short-circuited Mo(110)/Hf0.5Zr0.5O2(001)/Mo(110) capacitor with a polar Pca2_1 film, 8 cation planes thick, ordered alloy, bcc Mo strained to fit the film, abrupt single-domain model, polarization counted from cubic fluorite, with Ta in place of all the outermost cations and 1/2 O added for each outermost cation at its top interface, polarized toward the top interface / LDA on r2SCAN+rVV10 geometries (remark: not checked against measurements) / out-of-plane electric field in the film (negative if it opposes the polarization) -0.9 MV/cm
a shorted capacitor of polar (Pca21) Hf0.5Zr0.5O2 (001) between RuAl(110) electrodes, 8 cation planes thick, ordered alloy, CsCl-type RuAl strained to fit the film, abrupt single-domain model, polarization counted from cubic fluorite, with 1/2 O added and 1/2 H added for each outermost cation at its top interface, polarized away from the top interface / RPBE on r2SCAN+rVV10 geometries (remark: not checked against measurements) / out-of-plane electric field in the film (negative if it opposes the polarization) 0.6 MV/cm
short-circuited WN(0001)/Al0.86Sc0.14N(0001)/WN(0001) capacitor with a wurtzite film and W-terminated electrodes, 8-cation-plane alloy film, zigzag-chain minority-cation order, NiAs-type WN strained to match, abrupt contacts, single-domain state / RPBE on r2SCAN+rVV10 geometries (remark: not checked against measurements) / out-of-plane electric field in the film (negative if it opposes the polarization) 4.2 MV/cm
ferroelectric o-phase (Pca21) Hf0.5Zr0.5O2 (001) layer between two grounded Ti-terminated TiN (111) contacts, 8 cation planes thick, ordered alloy, at +1% biaxial strain, rock-salt TiN strained to fit the film, abrupt single-domain model, polarization counted from cubic fluorite / PBEsol on r2SCAN+rVV10 geometries (remark: not checked against measurements) / out-of-plane electric field in the film (negative if it opposes the polarization) -0.3 MV/cm
short-circuited W(110)/Hf0.5Zr0.5O2(001)/W(110) capacitor with a polar Pca2_1 film, 8 cation planes thick, ordered alloy, bcc W strained to fit the film, abrupt single-domain model, polarization counted from cubic fluorite, with Sr in place of all the outermost cations and 1 O removed for each outermost cation at its top interface, polarized toward the top interface / PBEsol on r2SCAN+rVV10 geometries (remark: not checked against measurements; the film became distorted at an interface) / out-of-plane electric field in the film (negative if it opposes the polarization) 3.9 MV/cm
ferroelectric o-phase (Pca21) Hf0.5Zr0.5O2 (001) layer between two grounded O-terminated RuO2 (100) contacts, 8 cation planes thick, ordered alloy, rutile RuO2 strained to fit the film, abrupt single-domain model, polarization counted from cubic fluorite, with 1/2 O added for each outermost cation at its top interface, polarized toward the top interface / r2SCAN+rVV10 (remark: not checked against measurements) / out-of-plane electric field in the film (negative if it opposes the polarization) 2.6 MV/cm
ferroelectric o-phase (Pca21) ZrO2 (001) layer between two grounded B-terminated ZrB2 (0001) contacts, single-domain slab with 8 cation planes, ZrB2 in the AlB2 structure strained to fit it, atomically abrupt interfaces, polarization measured from the cubic fluorite structure / RPBE on r2SCAN+rVV10 geometries (remark: not checked against measurements) / out-of-plane electric field in the film (negative if it opposes the polarization) 2.7 MV/cm
short-circuited Ta(110)/ZrO2(001)/Ta(110) capacitor with a polar Pca2_1 film, 8-cation-layer film, bcc-Ta strained to the film lattice, abrupt monodomain model, polarization referenced to the cubic fluorite phase / r2SCAN+rVV10 (remark: not checked against measurements) / out-of-plane electric field in the film (negative if it opposes the polarization) 2.7 MV/cm
short-circuited Zr(0001)/HfO2(001)/Zr(0001) capacitor with a polar Pca2_1 film, thickness 8 cation layers, hcp-Zr strained to the film's in-plane lattice, single domain, abrupt interfaces, cubic fluorite as the polarization reference / LDA on r2SCAN+rVV10 geometries (remark: not checked against measurements; the electrode is strained by up to 7.1%; an electrode reconstructed) / out-of-plane electric field in the film (negative if it opposes the polarization) 1.5 MV/cm
a shorted capacitor of tetragonal (P4mm) KNbO3 (001) between TiN(001) electrodes, 17 cation planes thick, ending in KO, rock-salt TiN strained to fit the film, started as one domain, polarity named as it started / PBEsol on r2SCAN+rVV10 geometries (remark: not checked against measurements; the electrode is strained by up to 6.0%; the film split into two opposed domains, so its polarization and field are only means; carriers spilled into the film in r2SCAN+rVV10, so barriers and fields reflect a pinned band edge, not the interface; rough, as the potential in the film isn't linear) / out-of-plane electric field in the film (negative if it opposes the polarization) 0.0 MV/cm
CoAl(110)/Pca2_1-Hf0.5Zr0.5O2(001)/CoAl(110) heterostructure under short-circuit boundary conditions, 8-cation-layer film, cation-ordered, CoAl electrodes (CsCl structure) strained to the film's lattice, monodomain, sharp interfaces, polarization referenced to the cubic fluorite phase / r2SCAN+rVV10 (remark: not checked against measurements; the electrode is strained by up to 6.9%; sensitive to spin) / out-of-plane electric field in the film (negative if it opposes the polarization) 6.7 MV/cm
slab of Pca2_1 HfO2(001) in contact on both sides with the Si face of short-circuited WSi2(001) electrodes, 8 cation planes thick, tetragonal WSi2 strained to fit the film, abrupt single-domain model, polarization counted from cubic fluorite / r2SCAN+rVV10 (remark: not checked against measurements) / out-of-plane electric field in the film (negative if it opposes the polarization) 5.5 MV/cm
a shorted capacitor of wurtzite Al0.86B0.14N (0001) between N-ended MoN(0001) electrodes, 8 cation planes thick, ordered alloy with zigzag chains of the rarer cation, NiAs-type MoN strained to fit the film, abrupt single-domain model / TASK on r2SCAN+rVV10 geometries (remark: not checked against measurements; the electrode is strained by up to 6.4%; an electrode reconstructed; sensitive to spin) / out-of-plane electric field in the film (negative if it opposes the polarization) -9.3 MV/cm
T-phase (P4mm) KNbO3 (001) layer between two grounded Pt (001) contacts, 16 cation layers, NbO2-terminated bottom and KO-terminated top, fcc Pt strained to match the film, abrupt interfaces, single domain, polarization up after spontaneous reversal from down / r2SCAN+rVV10 (remark: not checked against measurements; a band edge is near the Fermi level in r2SCAN+rVV10, so carriers may spill into the film) / out-of-plane electric field in the film (negative if it opposes the polarization) 0.2 MV/cm
HfN(110)/Pca2_1-Hf0.5Zr0.5O2(001)/HfN(110) heterostructure under short-circuit boundary conditions, 8 cation layers, ordered alloy, rock-salt HfN strained to match the film, abrupt interfaces, single domain, polarization referenced to cubic fluorite / LDA on r2SCAN+rVV10 geometries (remark: not checked against measurements; the electrode is strained by up to 5.1%; a band edge may be pinned at the Fermi level) / out-of-plane electric field in the film (negative if it opposes the polarization) -2.8 MV/cm
a shorted capacitor of polar (Pca21) HfO2 (001) between W(110) electrodes, 8 cation planes thick, bcc W strained to fit the film, abrupt single-domain model, polarization counted from cubic fluorite, with 1 O added for each outermost cation at its top interface, polarized away from the top interface / r2SCAN+rVV10 (remark: not checked against measurements) / out-of-plane electric field in the film (negative if it opposes the polarization) 1.0 MV/cm
Ir(110)/m-ZrO2(001) (P21/c)/Ir(110) capacitor under short-circuit boundary conditions, 8 cation monolayers, lattice of the polar phase, twofold axis a pointing along the polar phase's long axis, fcc Ir pseudomorphically strained to the film, abrupt interfaces, one domain / r2SCAN+rVV10 (remark: not checked against measurements) / out-of-plane electric field in the film (magnitude) 0.0 MV/cm
a shorted capacitor of polar (Pca21) Hf0.5Zr0.5O2 (111) between Ru(0001) electrodes, 6 cation planes thick, ordered alloy, hcp Ru strained to fit the film, abrupt single-domain model, polarization counted from cubic fluorite, with Sn in place of all the outermost cations at its top interface, polarized toward the top interface / RPBE on r2SCAN+rVV10 geometries (remark: not checked against measurements) / out-of-plane electric field in the film (negative if it opposes the polarization) 2.1 MV/cm
short-circuited W(110)/ZrO2(001)/W(110) capacitor with a polar Pca2_1 film, 8 cation planes, bcc W electrodes strained to the film, abrupt interfaces, single domain, P relative to cubic fluorite, top interface with 1/2 O removed and 1/2 F added per outermost cation, P pointing toward the top interface / LDA on r2SCAN+rVV10 geometries (remark: not checked against measurements) / out-of-plane electric field in the film (negative if it opposes the polarization) -0.3 MV/cm
capacitor stack at 0 V (film: wurtzite Al0.67Sc0.33N (0001), both electrodes: Ru (0001)), 8 cation planes thick, ordered alloy with zigzag chains of the rarer cation, hcp Ru strained to fit the film, abrupt single-domain model, with 1 N added for each outermost cation at its top interface, polarized toward the top interface / RPBE on r2SCAN+rVV10 geometries (remark: not checked against measurements) / out-of-plane electric field in the film (negative if it opposes the polarization) 2.3 MV/cm
a shorted capacitor of polar (Pca21) Hf0.5Zr0.5O2 (111) between Pt(111) electrodes, 6 cation planes thick, ordered alloy, fcc Pt strained to fit the film, abrupt single-domain model, polarization counted from cubic fluorite, with 1 O removed for each outermost cation at its top interface, polarized away from the top interface / TASK on r2SCAN+rVV10 geometries (remark: not checked against measurements) / out-of-plane electric field in the film (negative if it opposes the polarization) 6.2 MV/cm
WSi2(110)/Pca2_1-ZrO2(001)/WSi2(110) heterostructure under short-circuit boundary conditions, 8 cation planes thick, tetragonal WSi2 strained to fit the film, abrupt single-domain model, polarization counted from cubic fluorite / PBEsol on r2SCAN+rVV10 geometries (remark: not checked against measurements; the electrode is strained by up to 7.2%) / out-of-plane electric field in the film (negative if it opposes the polarization) 5.7 MV/cm
shorted capacitor of wurtzite Al0.67Sc0.33N (0001) on Al(111) and under Ru(0001), 8 cation planes thick, ordered alloy with zigzag chains of the rarer cation, fcc Al and hcp Ru strained to fit the film, abrupt single-domain model, polarized away from the top interface / LDA on r2SCAN+rVV10 geometries (remark: not checked against measurements) / out-of-plane electric field in the film (negative if it opposes the polarization) -1.9 MV/cm
T-phase (P4mm) PbTiO3 (001) layer between two grounded Al (001) contacts, film of 16 cation layers, bottom termination TiO2, top termination PbO, face-centred cubic Al electrodes matched to the film lattice, ideal abrupt interfaces, single-domain, P directed toward the bottom interface / r2SCAN+rVV10 (remark: not checked against measurements; an electrode reconstructed; sensitive to the k-mesh; carriers spilled into the film in r2SCAN+rVV10, so barriers and fields reflect a pinned band edge, not the interface) / out-of-plane electric field in the film (negative if it opposes the polarization) -2.6 MV/cm